## FeNi (C2/m), (100)-plane biaxial strain: +0.75%
PBEsol results
density of states within about 0.2 eV of the Fermi level: 0.869 states/eV per atom
mean Fermi velocity: 3.039 10⁵ m/s
spin polarisation near the Fermi level: -61.74 %
largest spin moment on one atom: 2.670 μB
lab value: unstrained Fe0.5Ni0.5 (alloy, Fm-3m): ordered moment = 2.54 μB (single crystal, for Fe, 300 K, disordered, neutron scattering)

## CuNi2Co (R3m), +1.2% uniaxial deformation along [11-20]
EAM (force field) results
energy relative to the unstrained cell: 0.960 meV/atom
uniaxial stress, positive in tension: 2.233 GPa

## LiNbO3-type zinc metagermanate, +2% biaxial strain in (10-10), no Poisson relaxation
HSE06@PBE results
calculated smallest direct gap: 2.569 eV

## Zr2PbCaO6 (Amm2), 8 GPa
RPBE results
remark: doubtful
electron effective mass: 0.86 m_e

## Hf2SnGeO8 (Cmm2)
PBEsol results
remark: without LO-TO splitting
highest zone-center phonon: 789 cm-1

## Cu5Ir (R-3m), 1.5 GPa
PBEsol results
density of states within about 0.2 eV of the Fermi level: 0.624 states/eV per atom

## LiZn (Pm-3m)
PBE results
formation energy: -0.15 eV/atom

## wurtzite aluminum monophosphide (P63mc)
LDA results
elastic constant C13: 44.40 GPa
elastic constant C33: 181.4 GPa
elastic constant C44: 38.76 GPa
Poisson's ratio (Hill average): 0.272
Vickers hardness (empirical estimate): 7.203 GPa
longitudinal speed of sound in a polycrystal: 7.955 km/s
lab value: AlP (zincblende, F-43m): Knoop hardness = 500 kgf/mm²

## Bi3Al2Ga (Imm2)
PBE results
calculated band gap: 0.00 eV

## Pb3S2Se (P-3m1)
r2SCAN results
shear modulus (Hill average): 31.14 GPa
Young's modulus (Hill average): 78.73 GPa
elastic constant C11: 94.95 GPa
elastic constant C12: 29.68 GPa
elastic constant C13: 42.42 GPa

## ZrHf3N2 (Amm2)
PBE results
density of states within about 0.2 eV of the Fermi level: 0.439 states/eV per atom

## Sn2SSe3 (P-3m1), P-3m1 atomic arrangement with 12% mixed pairs
r2SCAN results
remark: doubtful: it includes the strain energy of another functional's geometry
energy relative to the P3m1 order: 0.137 meV/atom